Calculated properties

amorphous HfSiO<sub>4</sub> network, reaction Hf-O + CH3OH → Hf-OCH3 + H-O of one molecule with one Hf-O bond, at one 2.02 Å bond picked as typical, with the attacked Hf bonded to 6 O, and the leaving O to 3 Hf at angles of 113° and 147° to the bond by r²SCAN on r²SCAN+rVV10 geometries (remark: not checked against measurements; a learned potential made the glass; other bonds change too; the search is unsure in glasses with a metal) => energy of the molecule beside the bond before it reacts (relative to the free gas and the empty glass) 0.57 eV
a-SiO<sub>2</sub> (1 OH per 6 Si, Si<sub>36</sub>O<sub>75</sub>H<sub>6</sub> supercell), reaction Si-O + HBr → Si-Br + H-O of one molecule with one Si-O bond, at one 1.63 Å bond picked for a low transition state, with the attacked Si bonded to 4 O, and the leaving O to 2 Si at an angle of 136° to the bond by PBE0-D3(BJ) on r²SCAN+rVV10 geometries (remark: not checked against measurements; the glass is a bond-switching model) => energy of the molecule beside the bond before it reacts (relative to the free gas and the empty glass) -0.25 eV
amorphous Si<sub>40</sub>C<sub>44</sub>H<sub>60</sub> (SiC:H, [H] = 42 at.%), reaction Si-C + CH3OH → Si-OCH3 + H-C of one molecule with one Si-C bond, at one 1.89 Å bond picked for a low product, with the attacked Si bonded to 4 C, and the leaving C to 1 H and 3 Si at angles of 84°, 113° and 116° to the bond by PBE0-D3(BJ) on r²SCAN+rVV10 geometries (remark: not checked against measurements; the glass is a bond-switching model) => energy of the molecule beside the bond before it reacts (relative to the free gas and the empty glass) -0.03 eV
amorphous WO<sub>3</sub> network, reaction W-O + H2O → W-OH + H-O of one molecule with one W-O bond, at one 1.76 Å bond picked for a low transition state, with the attacked W bonded to 5 O, and the leaving O to 2 W at an angle of 126° to the bond by r²SCAN on r²SCAN+rVV10 geometries (remark: not checked against measurements; a learned potential made the glass; other bonds change too; its cells are open ones, with large voids; the search is unsure in glasses with a metal) => energy of the molecule beside the bond before it reacts (relative to the free gas and the empty glass) -0.63 eV
amorphous GeSe network, reaction Ge-Se + H2O → Ge-OH + H-Se of one molecule with one Ge-Se bond, at one 2.47 Å bond picked as typical, with the attacked Ge bonded to 2 Se and 2 Ge, and the leaving Se to 3 Ge at angles of 111° and 116° to the bond by r²SCAN on r²SCAN+rVV10 geometries (remark: not checked against measurements; a learned potential made the glass) => energy of the molecule beside the bond before it reacts (relative to the free gas and the empty glass) 0.01 eV
amorphous ZrSiO<sub>4</sub> network, reaction Si-O + NH3 → Si-NH2 + H-O of one molecule with one Si-O bond, at one 1.64 Å bond picked as typical, with the attacked Si bonded to 4 O, and the leaving O to 2 Si at an angle of 120° to the bond by PBE0-D3(BJ) on r²SCAN+rVV10 geometries (remark: not checked against measurements; a learned potential made the glass; other bonds change too; the search is unsure in glasses with a metal) => energy of the molecule beside the bond before it reacts (relative to the free gas and the empty glass) -0.63 eV
a-SiO<sub>2</sub> after densification, reaction Si-O + NH3 → Si-NH2 + H-O of one molecule with one Si-O bond, at one 1.64 Å bond picked for a low transition state, with the attacked Si bonded to 4 O, and the leaving O to 2 Si at an angle of 122° to the bond by PBE0-D3(BJ) on r²SCAN+rVV10 geometries (remark: not checked against measurements; the glass is a bond-switching model) => energy of the molecule beside the bond before it reacts (relative to the free gas and the empty glass) -0.36 eV
porous organosilica glass (SiCOH) with Me/Si = 2/3 (simulation cell: Si<sub>27</sub>C<sub>18</sub>O<sub>45</sub>H<sub>54</sub>), reaction Si-O + CH3OH → Si-OCH3 + H-O of one molecule with one Si-O bond, at one 1.63 Å bond picked for a low product, with the attacked Si bonded to 3 O and 1 C, and the leaving O to 2 Si at an angle of 138° to the bond by rev-vdW-DF2 on r²SCAN+rVV10 geometries (remark: not checked against measurements; the glass is a bond-switching model) => energy of the molecule beside the bond before it reacts (relative to the free gas and the empty glass) -0.38 eV
amorphous Hf<sub>2</sub>Si<sub>2</sub>O<sub>5</sub>N<sub>2</sub> network, reaction Hf-N + HCl → Hf-Cl + H-N of one molecule with one Hf-N bond, at one 2.12 Å bond picked for a low transition state, with the attacked Hf bonded to 3 O and 2 N, and the leaving N to 1 Si and 2 Hf at angles of 99° and 135° to the bond by r²SCAN on r²SCAN+rVV10 geometries (remark: not checked against measurements; a learned potential made the glass; the search is unsure in glasses with a metal) => energy of the molecule beside the bond before it reacts (relative to the free gas and the empty glass) 0.62 eV
OSG network (SiCOH) of composition Si<sub>30</sub>C<sub>10</sub>O<sub>55</sub>H<sub>30</sub> with a third as many CH3 groups as silicon atoms, reaction Si-O + HBr → Si-Br + H-O of one molecule with one Si-O bond, at one 1.63 Å bond picked as typical, with the attacked Si bonded to 3 O and 1 C, and the leaving O to 2 Si at an angle of 144° to the bond by rev-vdW-DF2 on r²SCAN+rVV10 geometries (remark: not checked against measurements; the glass is a bond-switching model) => energy of the molecule beside the bond before it reacts (relative to the free gas and the empty glass) 0.06 eV
amorphous La<sub>2</sub>Si<sub>2</sub>O<sub>7</sub> network, reaction La-O + H2S → La-SH + H-O of one molecule with one La-O bond, at one 2.64 Å bond picked for a low transition state and for a low product, with the attacked La bonded to 9 O, and the leaving O to 3 La at angles of 95° and 138° to the bond by r²SCAN+rVV10 (remark: not checked against measurements; a learned potential made the glass; other bonds change too; the search is unsure in glasses with a metal) => energy of the molecule beside the bond before it reacts (relative to the free gas and the empty glass) -0.66 eV
borophosphosilicate glass with three B and two P to 14 Si (modelled as Si28B6P4O75), reaction P-O + HCl → P-Cl + H-O of one molecule with one P-O bond, at one 1.56 Å bond picked as typical, with the attacked P bonded to 4 O, and the leaving O to 1 P and 1 Si at an angle of 138° to the bond by rev-vdW-DF2 on r²SCAN+rVV10 geometries (remark: not checked against measurements; the glass is a bond-switching model) => energy of the molecule beside the bond before it reacts (relative to the free gas and the empty glass) -0.41 eV
amorphous GeSe<sub>2</sub> network, reaction Ge-Se + HBr → Ge-Br + H-Se of one molecule with one Ge-Se bond, at one 2.39 Å bond picked for a low transition state, with the attacked Ge bonded to 4 Se, and the leaving Se to 2 Ge at an angle of 103° to the bond by PBE0-D3(BJ) on r²SCAN+rVV10 geometries (remark: not checked against measurements; a learned potential made the glass; counted from a lower form of the glass) => energy of the molecule beside the bond before it reacts (relative to the free gas and the empty glass) -0.42 eV
hydrogen-free a-SiOC containing 9 at.% carbon (Si<sub>42</sub>C<sub>10</sub>O<sub>64</sub> cell), reaction Si-C + CH3OH → Si-OCH3 + H-C of one molecule with one Si-C bond, at one 1.92 Å bond picked as typical, with the attacked Si bonded to 2 O and 2 C, and the leaving C to 4 Si at angles of 100°, 110° and 113° to the bond by r²SCAN on r²SCAN+rVV10 geometries (remark: not checked against measurements; the glass is a bond-switching model) => energy of the molecule beside the bond before it reacts (relative to the free gas and the empty glass) -0.29 eV
amorphous ZnSnO3, reaction Sn-O + NH3 → Sn-NH2 + H-O of one molecule with one Sn-O bond, at one 2.03 Å bond picked as typical, with the attacked Sn bonded to 6 O, and the leaving O to 1 Zn and 2 Sn at angles of 106° and 128° to the bond by rev-vdW-DF2 on r²SCAN+rVV10 geometries (remark: not checked against measurements; a learned potential made the glass; other bonds change too; the search is unsure in glasses with a metal; the energy may include a settling of the glass) => energy of the molecule beside the bond before it reacts (relative to the free gas and the empty glass) 1.47 eV
Si<sub>22</sub>C<sub>22</sub>O<sub>33</sub>H<sub>66</sub> model of organosilicate glass (SiCOH) with a methyl-to-silicon ratio of 1, reaction Si-CH3 + H2S → Si-SH + CH4 of one molecule with one Si-CH3 bond, at one 1.84 Å bond picked for a low transition state, with the attacked Si bonded to 3 O and 1 C, and the leaving C to 3 H and 1 Si at angles of 111°, 111° and 112° to the bond by r²SCAN+rVV10 (remark: not checked against measurements; the glass is a bond-switching model) => energy of the molecule beside the bond before it reacts (relative to the free gas and the empty glass) -0.43 eV